First-principles data

- Si(111) with all top-layer Si atoms singly H-terminated, reaction Si-H* + MgCp2 → Si-Mg(C5H5)* + CpH (ligand exchange on a hydrogen-ended surface), computational cell spanning 1.15 nm^2: HSE06-D3(BJ)//r2SCAN+rVV10 with a ωB97M-V cluster correction (remark: not checked against measurements) adsorption energy E$_{ads}$ of the reactant (negative = exothermic) -0.46 eV, overall reaction energy ΔE (isolated reactants → isolated products) 0.55 eV, pre-desorption reaction energy E$_{rxn}$ (vs. separated reactants) 0.12 eV, desorption energy E$_{des}$ of the gaseous product 0.43 eV
- hydroxylated α-cristobalite SiO$_2$(101) with 4.9 single silanols per nm², reaction O-H* + HfCp2Me2 → O-Hf(C5H5)2Me* + CH4 (first ligand exchange), 1.63 nm² simulation cell: ωB97M-V//r2SCAN+rVV10 (remark: not checked against measurements) E$_{ads}$ before reaction (negative = bound) -0.79 eV, reaction energy ΔE, separated reactants → separated products -2.58 eV, pre-desorption reaction energy, from separated reactants to adsorbed products -2.77 eV, E$_{des}$ of the gaseous product 0.19 eV
- mixed-dimer (2×4) reconstruction of clean InP(001), reaction CBr4(g) → CBr3* + Br* (dissociative adsorption; CBr3 goes to the In atom and Br to the P atom) at the two atoms of one dimer (bare In and bare P), 2.77 nm² simulation cell: ωB97M-V//r2SCAN+rVV10 (remark: not checked against measurements) E$_{ads}$ before reaction (negative = bound) -0.52 eV, energy of the product relative to the separated reactants -1.43 eV, best-site reaction energy, separated reactants to product (best of the sites found) -2.79 eV
- H-terminated Ge(110) except at the reaction site, reaction Si2H6(g) → Si2H5* + H* (dissociative adsorption) at two bonded surface atoms (bare Ge and bare Ge), 1.36 nm² simulation cell: rev-vdW-DF2//r2SCAN+rVV10 (remark: not checked against measurements) E$_{ads}$ before reaction (negative = bound) -0.38 eV, energy of the product relative to the separated reactants -1.27 eV
- fluorine-passivated α-Al$_2$O$_3$(0001) with 15.3 fluorine atoms per nm², ligand transfer F* + SiHCl(CH3)2 → H* + SiFCl(CH3)2, which hands H to a top Al atom (originally bonded to 3 O and 3 F), in-plane supercell area: 1.37 nm2: HSE06-D3(BJ)//r2SCAN+rVV10 (remark: not checked against measurements) E$_{ads}$ before reaction (negative = bound) -0.38 eV, overall reaction energy, separated reactants to separated products 0.65 eV, energy of the adsorbed product state with respect to the separated reactants 0.22 eV, desorption energy (E$_{des}$) of the gas-phase product 0.43 eV
- clean Si(001)-(2×1) surface, reaction GeH4(g) → GeH3* + H* (dissociative adsorption; GeH3 goes to the Ge atom and H to the Si atom) at the two atoms of one dimer (bare Si and bare Ge), 2.36 nm² simulation cell: rev-vdW-DF2//r2SCAN+rVV10 (remark: not checked against measurements) E$_{ads}$ before reaction (negative = bound) -0.47 eV, energy of the product relative to the separated reactants -1.81 eV
- clean GaAs(110), reaction PH3(g) → PH2* + H* (dissociative adsorption; PH2 goes to the Ga atom and H to the As atom) at two top atoms that surface each other across a trough (bare Ga and bare As), 1.35 nm² cell: ωB97M-V//r2SCAN+rVV10 (remark: not checked against measurements) E$_{ads}$ before reaction (negative = bound) -0.78 eV, energy of the product relative to the separated reactants -0.23 eV
- hydroxylated monoclinic HfO2(-111), with 2.3 terminal OH and 2.3 bridging OH per nm², reaction OH* + aniline → NHPh* + H2O (surface group's replacement), 1.31 nm² cell: r2SCAN+rVV10 (remark: not checked against measurements) E$_{ads}$ before reaction (negative = bound) -1.58 eV, reaction energy ΔE, separated reactants → separated products 0.19 eV, energy change from the separated reactants to the separated products, at the energetically preferred site found 0.13 eV, pre-desorption reaction energy, from separated reactants to adsorbed products -1.00 eV, E$_{des}$ of the gaseous product 1.19 eV
- bare amorphous InGaZnO$_4$ surface, etch step HCl(g) → Cl (on 2 Zn) + H (on 1 O) (HCl splitting its H-Cl bond, starting over Ga and O), in-plane supercell area: 1.16 nm2: r2SCAN+rVV10 (remark: not checked against measurements; one patch of a glass that a learned potential made) E$_{ads}$ before reaction (negative = bound) -0.53 eV, E(product) − E(separated reactants) -2.61 eV
- amorphous Si3N4 with 4.3 NH2 and 4.3 NH per nm², etch step (*N)3SiF + H2O(g) → (*N)2SiF(OH) + *NH (H2O breaking the Si-N back bond), four-coordinate silicon site, initial bond distances 1.59 Å to fluorine and 1.73, 1.76 and 1.78 Å to nitrogen, 1.16 nm² cell: rev-vdW-DF2//r2SCAN+rVV10 (remark: not checked against measurements; one patch of a glass that a learned potential made; one site of one small amorphous model; the surface is metastable, as it has a lower form) E$_{ads}$ before reaction (negative = bound) -0.58 eV
- bare MgO(100), etch step SOCl2(g) → Cl (on 1 Mg) + SOCl (on 2 Mg and 1 O) (SOCl2 breaking its S-Cl bond), 1.41 nm² cell: RPBE//r2SCAN+rVV10 (remark: not checked against measurements) adsorption energy E$_{ads}$ before reaction (negative = exothermic) 0.14 eV, E(product) − E(separated reactants) -0.32 eV
- clean Si(001)-(2×1) surface, reaction SiH4(g) → SiH3* + H* (dissociative adsorption; SiH3 goes to the C atom and H to the Si atom) at the two atoms of one dimer (bare Si and bare C), 2.36 nm² simulation cell: r2SCAN+rVV10 (remark: not checked against measurements) E$_{ads}$ before reaction (negative = bound) -0.31 eV, energy of the product relative to the separated reactants -2.21 eV
- bare Ti(0001), etch step CHF3(g) → CHF (on 3 Ti) + 2 F (each on 3 Ti) (CHF3 breaking its C-F bond), 1.19 nm² cell: r2SCAN+rVV10 (remark: not checked against measurements; r2SCAN+rVV10's magnetism here may be an artefact) E$_{ads}$ before reaction (negative = bound) -0.19 eV, E(product) − E(separated reactants) -6.89 eV
- hydroxylated m-ZrO$_2$($\bar{1}$11), OH_br density = 4.5 nm⁻² (br = bridging), reaction O-Hf(C5H5)(NMe2)2* + H2O → O-Hf(C5H5)(NMe2)(OH)* + HNMe2 (co-reactant's ligand exchange; following O-H* + HfCp(NMe2)3 → O-Hf(C5H5)(NMe2)2* + HNMe2; the grafted Hf is bonded to two O of the surface), 1.33 nm² simulation cell: r2SCAN+rVV10 (remark: not checked against measurements) E$_{ads}$ before reaction (negative = bound) -1.23 eV, reaction energy ΔE, separated reactants → separated products -0.53 eV, energy change from the separated reactants to the separated products, at the energetically preferred site found -1.62 eV, pre-desorption reaction energy, from separated reactants to adsorbed products -1.54 eV, E$_{des}$ of the gaseous product 1.01 eV
- bare InAs(110), reaction MoO2Cl2 → MoO2Cl* + Cl* (dissociative adsorption), 1.57 nm² cell: rev-vdW-DF2//r2SCAN+rVV10 (remark: not checked against measurements) E$_{ads}$ before reaction (negative = bound) -1.16 eV, energy of the product relative to the separated reactants -1.46 eV